Computed values

tetragonal HfSrO3 [No. 140], +1.5% (100) biaxial strain / GGA-PBEsol / total energy per atom referenced to zero strain: 6.307 meV/atom / mean in-plane stress σ∥ (positive = tensile): 4.865 GPa
Cd3Mg2Se5 [No. 166], shear strain of +3.6% between the [1-100] and [11-20] directions / PET-OMAD-S (machine-learned potential) / total energy per atom referenced to zero strain: 2.963 meV/atom / σ_shear: 1.224 GPa
Sr6ZrO8 [Fm-3m], +3% uniaxial strain along [111] / GGA-PBEsol / total energy per atom referenced to zero strain: 6.736 meV/atom / uniaxial stress (tension positive): 4.282 GPa
ZnWO4 [P2/c], +2% uniaxial strain along [010] / LDA / total energy per atom referenced to zero strain: 1.955 meV/atom / uniaxial stress (tension positive): 3.047 GPa